Calculated properties

Task: estimate the LDA result for a free-standing 2D crystal of antimony phosphide [P-1, #2] (1 layer).
Answer: density of electronic states g(E) within roughly 0.2 eV on either side of the Fermi level 0.127 states/eV per atom